DFT results

PBE predicts that hafnium zirconium oxide (HfZrO₄) (P2₁/c, No. 14) has an average nearest-neighbor distance at the 6-coordinate Zr site of 2.117 angstrom.
PBE gives zirconium tin oxide (ZrSnO₄) (C2, No. 5) (remark: doubtful) a harmonic mean of the directional hole effective masses of 3.546 m_0.
PBE gives magnesium zinc oxide (MgZnO₂) (Cmmm, No. 65) (started as Cmmm (form 1)) a Voigt–Reuss–Hill shear modulus of 35.89 GPa and an E_VRH of 97.40 GPa.
PET-MAD-S 1.6 (machine-learned potential) gives titanium tantalum molybdenum silicide (TiTaMoSi₆) (P2, No. 3) a wavenumber of the lowest-lying optical phonon at the Brillouin zone centre (negative if imaginary) of 151.9 cm⁻¹.